Simulation summary

* O vacancy near the amorphous Al2O3/amorphous InGa3Zn2O8 interface, 3.1 Å deep in a-Al2O3 from interface 2, bonded to 3 Al, for E_F at the valence band edge of a-InGa3Zn2O8 and O2 molecules as the reservoir: DFT (r2SCAN) (remark: one site in one model; a lower structure may be missing; not checked against measurements) defect formation energy in charge state +2 -0.15 eV
* amorphous In-Ga oxide (In:Ga = 1:5), In atom (neighbours O at 2.10, 2.11, 2.17, 2.22, 2.24 and 2.39 Å; nearest metal Ga at 2.88 Å; 4.55 Å from the defect) at an O vacancy (charge +1; the missing O was bonded to 1 In and 2 Ga; nearest metals Ga at 2.1 Å, In at 2.1 Å, Ga at 2.6 Å, Ga at 2.9 Å and Ga at 3.4 Å): LAK on r²SCAN geometries (remark: not checked against measurements; a learned potential made the glass; it may ionize in a larger cell; the isotropic part lacks core polarization; this form is never the stable one in HSE06) isotropic ¹¹⁵In HFCC 170 MHz, smallest-magnitude eigenvalue of the In-115 hyperfine matrix 169 MHz, ¹¹⁵In hyperfine interaction along the principal axis of second-strongest coupling 170 MHz, largest-magnitude principal value of the ¹¹⁵In hyperfine tensor 171 MHz